ZrTiGe<sub>2</sub>O<sub>8</sub> [Cmm2, #35], (0 1 0) face, 9.8 Å thick
functional: DFT (LDA)
electron affinity: 6.21 eV

Co<sub>7</sub>Cu [Imm2, #44], (1 0 0) face, 4.9 Å thick
functional: DFT (LDA)
remark: doubtful: it includes the strain energy of another functional's geometry
surface energy: 3.45 J/m2

MgZnO<sub>2</sub> [P-42<sub>1</sub>m, #113], V<sub>O</sub><sup>0</sup> defect (next to 3 Mg and 1 Zn), 32-site supercell
functional: DFT-HSE06
mean outward shift of the defect site's first shell of neighbours: -0.030 Å
largest shift of a host atom: 0.248 Å

cubic tantalum carbide, (0 0 1) face, 11.1 Å thick
functional: DFT (LDA)
remark: doubtful: it includes the strain energy of another functional's geometry
surface energy: 2.05 J/m2
experimental value: TaC (phase not stated): mean surface energy 1.29 J/m² (1373 K)